Simulation summary

r2SCAN+rVV10 gives C22H28Ag2N4O10S2 [P-1] a Pugh's ratio B/G of 3.02, a longitudinal sound velocity v$_{L}$ of 4.08 km/s, a shear sound velocity of 1.95 km/s, a mean acoustic wave velocity of 2.20 km/s, a Debye temperature θ$_{D}$ of 307 K and a minimal lattice thermal conductivity (k$_{min}$) of 0.98 W/m·K.
r2SCAN shifted to the HSE06 gap gives NaMg$_{2}$TcN$_{4}$ [Pmn2$_{1}$, no. 31] a RI at 589 nm (along a) of 2.51, a refractive index along the b axis at 589 nm of 2.54 and a n$_{c}$(589 nm) of 2.52.
r2SCAN predicts that LiAc2RuO6 [C2/m] has a m$_{h}$* (4° from a*) of 2.7 m0, a m$_{h}$* (∥ b) of 5.3 m0 and an effective mass of holes at 4° to the c-axis of 5.3 m0.
r2SCAN gives ScAgZn$_{4}$ [P6/mmm, no. 191] a colour parameter L* of 78, a CIELAB a* (+ red, − green) of 4, a b* (CIELAB color) of 2 and a CIELAB chroma of 5.